DFT results

Compound & System & Functional & Remark & q for all E$_F$ within the Si band gap [e] \\
\hline
vacant Si site near the SiO$_2$/Si(001) interface (structural model 3) & 0.5 Å into Si from interface 1, 4-fold Si-coordinated site & HSE06 & one site in one model; shallow levels aren't counted; includes a wider rearrangement of the stack & 0.00 \\
interstitial N near the interface of HfO2/SiO2 on Si(001) (model 2) & 0.3 Å into the amorphous SiO2 from interface 3, the second interface of SiO2 with HfO2, bonded to 1 Hf + 1 O + 1 Si at charge 0, bonded to 1 O + 2 Si at charge -1 & HSE06 & one site in one model; shallow levels aren't counted; its depth differs with its charge & -1 \\
near-interface Si DB (three Si back bonds) with extra O in Al$_2$O$_3$/Si(001) & depth 0.9 Å in the Si, upper (001) face against Al$_2$O$_3$, interface 1 & r2SCAN & one site in one model; shallow levels aren't counted; a lower structure may be missing; the passivant also bonds to other atoms & -1 \\
V_Si + 2 H near the HfO$_2$/Si(001) interface & depth 3.1 Å in the Si, upper (001) face against HfO$_2$, interface 1 & r2SCAN & one site in one model; shallow levels aren't counted & 0.00 \\
interstitial O near the interfaces of the Hf$_{0.5}$Zr$_{0.5}$O$_2$/SiO$_2$ stack on Si(001) & 3.2 Å into the amorphous Hf0.5Zr0.5O2 from interface 3, the second interface of SiO2 with Hf0.5Zr0.5O2, bonded to 1 Hf + 2 Zr at charge -2 & HISS & one site in one model; shallow levels aren't counted & -2 \\
oxygen vacancy near the interface of silicon (001) with Si$_4$O$_5$N$_2$ & a-Si$_4$O$_5$N$_2$ side, 4.8 Å from interface 2, site with 2 Si nearest neighbors & r2SCAN & one site in one model; shallow levels aren't counted & 0.00 \\
a Si dangling bond (backed by two N and one O) with added H near the interface of Si2N2O on Si(001) & 3.4 Å into the amorphous Si2N2O from interface 2 & HISS & one site in one model; shallow levels aren't counted; a lower structure may be missing; a form with H as a separate proton is probably lower & 0.00 \\
vacant N site with H introduced at the defect near the boundary between Si$_3$N$_4$ and (001)-oriented Si & 2.1 Å from interface 1 on the amorphous Si$_3$N$_4$ side & HSE06 & one site in one model; shallow levels aren't counted; includes a wider rearrangement of the stack; the defect moves or rebonds away from this site & 0.00 \\